DFT results

compound; symmetry; case; theory; Seebeck coefficient at 600 K (doping 1e+18 per cm³) [μV/K]; Seebeck coefficient at 600 K (doping 1e+19 per cm³) [μV/K]; Seebeck coefficient at 600 K (doping 1e+20 per cm³) [μV/K]
Li2AlO(BO3); P2_1/c; n-type carriers; r²SCAN+SOC; -512; -316; -138